Computed values

Cl-passivated Si(001)-(2×1), reaction SiH4(g) + Cl* → SiH3* + HCl(g) (exchange with a surface group; the two bonds swap partners) at a surface Ge atom next to Si, in-plane supercell area 2.36 nm² by ωB97M-V//r2SCAN+rVV10 (remark: not checked against measurements) -> adsorption energy before reaction (negative if bound) -0.16 eV
mono-I-terminated Si(100)-(2×1) (one I bonded to each dimer atom), etch step (*Si)2(*SiI)SiI + HI(g) → (*Si)2SiI2 + *SiHI (HI breaking the Si-Si dimer bond), 1.18 nm² slab cell by r2SCAN+rVV10 (remark: not checked against measurements; includes the strain of a crowded layer) -> adsorption energy before reaction (negative if bound) -0.23 eV, reaction energy (from the separated reactants to the product) 1.52 eV
amorphous SiO2 slab carrying 4.1 F atoms per nm² of surface, etch step (*O)2SiF2 + H(g) → (*O)SiHF2 + *O• (H• breaking the Si-O back bond, from the Si side), initial-state bond distances from one Si at the site: 1.56 and 1.58 Å to F, 1.60 and 1.61 Å to O, with the 1.60 Å bond breaking, surface cell of 1.45 nm² by HSE06-D3(BJ)//r2SCAN+rVV10 with a CCSD(T) cluster correction (remark: not checked against measurements; one patch of a glass that a learned potential made; one site of one small amorphous model; the surface is metastable, as it has a lower form) -> adsorption energy before reaction (negative if bound) 0.00 eV, reaction energy (from the separated reactants to the product) 2.06 eV
amorphous InGaZnO4 with 6.9 × 10¹⁴ OH groups/cm², reaction OH* + N2H4 → NHNH2* + H2O (surface group's replacement), A_cell = 1.16 nm² by HSE06-D3(BJ)//r2SCAN+rVV10 (remark: not checked against measurements; one patch of a glass that a learned potential made) -> adsorption energy before reaction (negative if bound) -1.25 eV, reaction energy (from the separated reactants to the separated products) -0.14 eV, reaction energy (from the separated reactants to the adsorbed products, before desorption) -1.00 eV, desorption energy of the gaseous product 0.87 eV
(100) HfF4, ligand transfer F* + HCl → Cl* + HF, which hands Cl to a top Hf atom (originally bonded to 6 F), 1.52 nm² slab cell by rev-vdW-DF2//r2SCAN+rVV10 (remark: not checked against measurements) -> adsorption energy before reaction (negative if bound) -0.53 eV, reaction energy (from the separated reactants to the separated products) 0.25 eV, reaction energy (from the separated reactants to the adsorbed products, before desorption) -0.11 eV, desorption energy of the gaseous product 0.36 eV
β-Si3N4(0001) surface with 6.0 NH2 groups and 6.0 NH groups per nm², etch step (*N)SnF3 + HF(g) → *NH + SnF4(g) (HF breaking the last Sn-N back bond; once the site has reacted with 2 HF; Sn in place of the reacting Si atom; the site also has a dative bond to *NH; the site also has a dative bond to *NH2), A_cell = 1.50 nm² by HSE06-D3(BJ)//r2SCAN+rVV10 (remark: not checked against measurements) -> adsorption energy before reaction (negative if bound) -0.71 eV, reaction energy (from the separated reactants to the separated products) 1.47 eV, reaction energy (from the separated reactants to the separated products, at the best site found) 1.33 eV, reaction energy (from the separated reactants to the adsorbed products, before desorption) -1.18 eV, desorption energy of the gaseous product 2.64 eV
H-terminated Ge(111) (one H per surface Ge atom), etch step (*Ge)3GeH + H2(g) → (*Ge)2GeH2 + *GeH (H2 breaking the Ge-Ge back bond), A_cell = 1.25 nm² by r2SCAN+rVV10 (remark: not checked against measurements) -> adsorption energy before reaction (negative if bound) -0.02 eV, reaction energy (from the separated reactants to the product) 1.07 eV
uncovered Ir(111) surface, reaction HfCl4 → HfCl3* + Cl* (dissociative adsorption), in-plane supercell area 1.02 nm² by r2SCAN+rVV10 (remark: not checked against measurements) -> adsorption energy before reaction (negative if bound) -2.29 eV, reaction energy (from the separated reactants to the product) -1.95 eV
H-covered 4H-SiC(0001) with bilayer steps, apart from the reacting sites, reaction SiCl3CH3(g) → SiCl2CH3* + Cl* (dissociative adsorption) at two neighbouring atoms of a step's edge (bare C and bare C), in-plane supercell area 2.62 nm² by HSE06-D3(BJ)//r2SCAN+rVV10 (remark: not checked against measurements) -> adsorption energy before reaction (negative if bound) -0.57 eV, reaction energy (from the separated reactants to the product) -1.55 eV
hydroxylated monoclinic HfO2(-111), with 2.3 terminal OH and 2.3 bridging OH per nm², reaction O-H* + MoF6 → O-MoF5* + HF (first ligand exchange), 1.31 nm² cell by rev-vdW-DF2//r2SCAN+rVV10 (remark: not checked against measurements; other bonds change too) -> adsorption energy before reaction (negative if bound) -2.10 eV, reaction energy (from the separated reactants to the separated products) -2.17 eV, reaction energy (from the separated reactants to the adsorbed products, before desorption) -1.88 eV
clean (010) surface of orthorhombic NiSi (Pnma setting with b < a and b < c), etch step CCl4(g) → CCl2 (on 2 Ni) + 2 Cl (each on 1 Si), where the CCl2 is held only through its Cl, with no bond from its C to the surface (CCl4 breaking its C-Cl bond), 1.13 nm² slab cell by rev-vdW-DF2//r2SCAN+rVV10 (remark: not checked against measurements; the surface is metastable, as it has a lower form) -> adsorption energy before reaction (negative if bound) -0.62 eV
GaN(10-10) (clean surface), etch step *NH + HBr(g) → Br (on 1 Ga) + *NH-H (HBr splitting its H-Br bond; once the site has reacted with 1 HBr), A_cell = 0.99 nm² by RPBE//r2SCAN+rVV10 (remark: not checked against measurements) -> adsorption energy before reaction (negative if bound) -0.08 eV, reaction energy (from the separated reactants to the product) -1.15 eV
wurtzite ZnO(0001) with a bridging hydroxyl coverage of 5.6 OH/nm², reaction OH* + EtSH → SEt* + H2O (surface group's replacement), in-plane supercell area 1.08 nm² by rev-vdW-DF2//r2SCAN+rVV10 (remark: not checked against measurements; the polar slab has an unscreened field) -> adsorption energy before reaction (negative if bound) -0.57 eV
bare AlN film surface, (10-10) orientation, reaction SiMe3(NMe2) → SiMe3* + NMe2* (dissociative adsorption), in-plane supercell area 0.93 nm² by ωB97M-V//r2SCAN+rVV10 (remark: not checked against measurements) -> adsorption energy before reaction (negative if bound) -2.05 eV, reaction energy (from the separated reactants to the product) -2.84 eV